Simulation summary

gaseous WCl5(SMe)⁻ (doublet, anion of: pentachloro(methanethiolato)tungsten) was studied in ωB97X-D3(BJ), where its min. W-Cl distance (centre to ligand) equals 2.330 Å, its longest centre–ligand distance r_max(W–Cl) equals 2.384 Å, its tungsten–sulfur distance equals 2.310 Å, its smallest ∠(Cl–W–Cl) equals 88 °, its ∠(Cl–W–Cl)_max equals 179 ° and its smallest angle between W–Cl and W–S bonds at the same W atom equals 89 °.
the loss of F⁻ from RuF2(CO) on gas-phase electron attachment to leave neutral RuF(CO) was studied in r²SCAN-D4//ωB97X-D3(BJ) (remark: not checked against measurements), where its thermochemical threshold Eth(0 K) equals 1.17 eV.
Within transition-state theory on r²SCAN+rVV10, tricarbonyl(trimethylenemethane)ruthenium adsorbed on a full inhibitor layer of butylamine (bound by BuNH2 → C4H11N*; 1.7 per nm²) on amorphous Si3N4 with surface densities of 4.3 NH2 and 4.3 NH per nm² (A = 1.16 nm², P = 10 Pa) (remark: not checked against measurements; one patch of a glass that a learned potential made; the reference layer relaxed to a lower form; the slab has a lower form; with estimated vibrations) is found to have a log10(equilibrium coverage) of the molecularly adsorbed species at 250 °C, as a fraction of sites and with reactions neglected of -7.0.
A Bi–Zn defect pair (Bi_Si–Zn_Si) in diamond cubic Si (overall spin moment 1 μB when the defect charge is 0, 0 μB when it is -1) was studied in HISS, where its configuration-coordinate difference ΔQ between the q = 0 and q = -1 equilibrium geometries equals 1.53 amu^½ Å and its largest single-atom relaxation between charge states 0 and -1 equals 0.10 Å.
Within r²SCAN + T-matrix and Boltzmann transport, Na on Ga's site in α-Ga2O3 [R-3c] (charge -2, no free-carrier scattering, 1e20 defects/cm³, 300 K, relaxation-time approximation) (remark: this method missed its lab check on dopants that give free carriers; the defect's scattering is probably a little low) is found to have an upper cutoff frequency for 50% of the cumulative phonon thermal conductivity of 2.5 THz and a Λph at 50% cumulative κph of 68 nm.
Within r²SCAN+rVV10, a ferroelectric Pca2_1 Hf0.5Zr0.5O2(001) film sandwiched between Pt(111) electrodes under short-circuit conditions (film thickness 8 cation planes, chemically ordered alloy, face-centered cubic platinum strained in-plane to match the film, atomically sharp interfaces, single-domain state, P measured from cubic fluorite) (remark: not checked against measurements) is found to have an average out-of-plane polar off-centering of cations relative to anions in the bulk of 0.29 Å.
Within r²SCAN+rVV10, the etch step (*O)2SiF2 + HF(g) + HF(g) → (*O)SiF3 + *OH + HF(g) (HF breaking the Si-O back bond, with a second HF as the proton's relay; once the site has reacted with 1 HF) on non-crystalline SiO2 with free OH at an areal density of 1.4 nm⁻² (Si center, neighbors before reaction F (1.58 Å), F (1.58 Å), O (1.59 Å) and O (1.60 Å), scission of the 1.60 Å bond, 1.45 nm² cell) (remark: one patch of a glass that a learned potential made; one site of one small amorphous model; the surface is metastable, as it has a lower form; charges from the smooth valence density) is found to have a partial charge (Bader) on the reacting oxygen at the transition state of -1.57 e and a partial charge (Bader) on the reacting silicon at the transition state of 3.29 e.
the gas-phase addition of HI to MoO2Br2 to form MoO(OH)Br2I was studied in ωB97M-V//ωB97X-D3(BJ) (remark: not checked against measurements), where its ΔH_rxn at 298 K equals 9.6 kJ/mol, its reaction Gibbs energy ΔrG at 100 °C and 1 bar equals 61.0 kJ/mol, its reaction Gibbs energy ΔrG at 200 °C and 1 bar equals 75.1 kJ/mol, its reaction Gibbs energy ΔrG at 300 °C and 1 bar equals 89.1 kJ/mol and its reaction Gibbs energy ΔrG at 400 °C and 1 bar equals 102.9 kJ/mol.
the aqueous equilibrium [GeF(OH)4]⁻ + H2O ⇌ [GeF(OH)5]²⁻ + H⁺ was studied in r²SCAN-D4/SMD//B3LYP-D4 with 12 explicit outer waters (remark: the same calculation in ωB97M-V/SMD missed its lab check; the method's mean absolute error on like measurements is 2.6 log units), where its acid dissociation exponent at 25 °C equals 8.6.
a bilayer of GaSe-type In2SSe (S-In-In-Se from the bottom) on InSe in AbbA BccB stacking (registry given bottom first, anions in caps, strained to a shared lattice constant a) was studied in optB86b-vdW (remark: not checked against measurements), where its potential step (top vacuum minus bottom vacuum) equals 167.6 mV, its ω_shear (rigid layers) equals 14.2 cm⁻¹ and its out-of-plane rigid-layer mode frequency equals 24.0 cm⁻¹.
An O atom (bonded to 3 In; to 3 In and 1 Zn without the defect; 2.98 Å from the defect) at an O vacancy holding one H (charge -1; as H on metal; the missing O was bonded to 2 In and 1 Zn; nearest metals In at 1.6 Å, In at 1.8 Å, Zn at 2.3 Å, In at 3.2 Å and In at 3.3 Å) in amorphous In-Zn-O with In:Zn = 1:1 was studied in LAK on r²SCAN geometries (remark: such values missed their lab check; a learned potential made the glass; the structure isn't a minimum in HSE06; it may ionize in a larger cell; metals trap two of the electrons, and in HSE06 such forms are almost never as stable as charge +1), where its ¹⁷O C_Q equals 4.29 MHz.
the loss of Cl⁻ from AlF2Cl on gas-phase electron attachment to leave neutral AlF2 was studied in ωB97M-V//ωB97X-D3(BJ) (remark: not checked against measurements), where its thermochemical threshold Eth(0 K) equals 1.46 eV.